At the r2SCAN meta-GGA level, Ba2 I12 Sr5 (space group P-3m1) shows an energy of formation of -1.8 eV/atom. According to r2SCAN+rVV10, Rb1 S2 Sm1 (space group R-3m) has an energy of formation of -2.2 eV/atom. At the DFT (PBE) level, Ba1 O1 (space group P63/mmc) shows a volume of 21 Å³/atom. At the r2SCAN+D4 level, Ge2Sb2Te4Se (space group P3m1) shows a density of 6.25 g/cm³ and an energy above competing phases of 36 meV/atom. At the r2SCAN meta-GGA level, As1 O6 Te1 Tl1 (space group P312) shows a density of 5.99 g/cm³, an energy above competing phases of -13 meV/atom and a cohesive energy of 3.84 eV/atom. According to r2SCAN meta-GGA, ScInTe3 (space group Fddd) has a calculated band gap of 0.4 eV. According to r2SCAN meta-GGA, B6 Mg2 V1 (space group R-3m) has a volume of 9 Å³/atom. At the r2SCAN meta-GGA level, Np1 Se3 (space group P21/m) shows a volume of 28 Å³/atom. According to r2SCAN meta-GGA, O25 Pb7 Si6 Th3 (space group P1) has an electronic permittivity by r2SCAN of 4.09. At the HSE06 with spin-orbit coupling level, MgInPTe (space group Pmn21) shows an excess of the least direct gap over the band gap by HSE06 with spin-orbit coupling of 0.00 eV and a narrowing of HSE06's band gap by spin-orbit coupling of 0.14 eV. According to r2SCAN+U, LiMnSi2O6 (space group C2/c) has a density of 3.45 g/cm³ and an energy above competing phases of 6 meV/atom. According to r2SCAN meta-GGA, C1 N2 Sr1 (space group I4/mcm) has a density of 3.80 g/cm³, an energy above competing phases of 30 meV/atom and a cohesive energy of 5.70 eV/atom.